Simulation summary

Compound & Space group & System & Method & Remark & Result \\
\hline
ReMoO$_{6}$ & P4mm, tetragonal & Mo-site Ta, 1 out of 4 & DFT (PBEsol) & doubtful & substitution energy -2.05 eV \\
GaBAl$_{6}$N$_{8}$ & Pm, monoclinic & - & DFT (PBEsol) & - & average volume per atom 10.0 Å³ per atom \\
Zr$_{2}$TaTiSi$_{8}$ & C222, orthorhombic & - & PET-OMat-S (machine-learned potential) & - & formation energy -0.50 eV atom⁻¹ \\
Cd2PCl & R3m & (11-20) surface, 8.6 Å film & revPBE+D3 & - & electron affinity χ 3.55 eV \\
ordered Ga$_{0.5}$Al$_{0.25}$In$_{0.25}$As$_{0.5}$Sb$_{0.5}$ & Pm, monoclinic & - & PET-MAD-S 1.6 (machine-learned potential) & - & formation energy -0.34 eV atom⁻¹ \\
CoCu & P2/m, monoclinic & (001) slab, 22.3 Å slab & DFT (PBEsol) & - & density of states within about 0.2 eV of the Fermi energy 0.923 states/eV per atom; spin polarisation near the Fermi level -64.52 %; largest local magnetic moment (spin contribution) 1.731 μB \\
PdPtTe$_{2}$ & P$\bar{3}$m1, trigonal & (11$\bar{2}$0) slab, 8.4 Å slab & DFT (PBEsol) & - & surface energy σ 0.57 J/m² \\
chalcopyrite CuAlS$_{2}$ & - & neutral S vacancy, 32-atom host supercell, chemical potentials taken from the elemental phases & revTPSS & doubtful: it includes the strain energy of another functional's geometry & E$_{f}$ 3.39 eV \\
HfTe$_{2}$ & P$\bar{3}$m1, trigonal & 2D sheet, 2-layer slab & PW91 & - & density of states within about 0.2 eV of the Fermi energy 0.281 states/eV per atom \\
ordered MgIn$_{0.5}$Ga$_{1.5}$O$_{4}$ & R$\bar{3}$m, rhombohedral & - & SevenNet-l3i5 (machine-learned potential) & - & polycrystalline transverse sound velocity 3.557 km/s; elastic Debye temperature θ$_{D}$ 526.1 K \\
Au$_{4}$In$_{3}$Sn & Pmm2, orthorhombic & Au-site Ag (next to 2 Au, 3 In and 4 Sn), dopant: Ag, 25% & DFT (PBE) & - & density of states within about 0.4 eV of the Fermi energy 0.347 states/eV per atom \\
Na$_{3}$I$_{2}$Br & P$\bar{6}$m2, hexagonal & - & PET-OMat-S (machine-learned potential) & - & lowest optical-branch frequency at the BZ center (negative for an imaginary mode) 27.11 cm-1 \\
W2Mo2Se7Te & Pm & sheet, 2 layers & PBE+D3(BJ) & doubtful & electron affinity χ 3.99 eV \\
Hf2TiZrO8 & P-42m & - & LAK & doubtful: it includes the strain energy of another functional's geometry & formation energy -3.74 eV atom⁻¹ \\
ordered Sn$_{0.25}$Ge$_{0.375}$Si$_{0.375}$ & Pm, monoclinic & neutral Si self-interstitial, periodic cell with 32 atoms & DFT-LDA & - & density of states within about 0.4 eV of the Fermi energy 0.135 states/eV per atom \\
Nb$_{2}$MoSi$_{6}$ & C222, orthorhombic & Nb-site Ta, dopant: Ta, 25% & optB88-vdW & - & density of states within about 0.4 eV of the Fermi energy 0.304 states/eV per atom \\
NbSiC$_{2}$ & P6$_{3}$mc, hexagonal & neutral antisite C on the Si sublattice, 32-atom host supercell, chemical potentials taken from the elemental phases & DFT-LDA & - & E$_{f}$ 4.32 eV \\
TiTaC2 & R-3m & - & DFT (PBEsol) & - & density of states within about 0.2 eV of the Fermi energy 0.294 states/eV per atom; average electron speed at the Fermi level 6.818 10⁵ m/s \\
ordered Ge$_{0.0625}$Si$_{0.9375}$ & Amm2, orthorhombic & Si-site P (site 4 of 8), 1 out of 30 & DFT (PBEsol) & - & theoretical largest spacing between adjacent energy levels near the Fermi level 0.287 eV; theoretical gap between the highest occupied and lowest unoccupied levels 0.000 eV \\
Zr2GeSiO8 & I-4 & neutral Zr vacancy (site 2 of 2), 24-atom cell & DFT (PBEsol) & - & theoretical largest spacing between adjacent energy levels near the Fermi level 3.186 eV; theoretical gap between the highest occupied and lowest unoccupied levels 0.000 eV \\
RuGe & Pm$\bar{3}$m, cubic & (110) slab, 8.5 Å slab & DFT-LDA & - & surface energy σ 1.68 J/m² \\
CaSn & Cmcm, orthorhombic & (010) slab, 22.9 Å slab & MACE-MPA-0 (machine-learned potential) & - & surface energy σ 0.44 J/m² \\
3R-MoS$_{2}$ & R3m, rhombohedral & 2D sheet, 2-layer slab & hybrid DFT (HSE06) & - & theoretical energy gap 1.75 eV \\
ordered Ga$_{0.5}$Al$_{0.5}$P & P3m1, trigonal & - & DFT (r2SCAN) & - & a-axis length 3.851 Å; lattice parameter c 12.69 Å; crystal density 3.234 g/cm³; average nearest-neighbor distance ⟨d$_{NN}$⟩ 2.362 Å; shortest interatomic distance 2.361 Å \\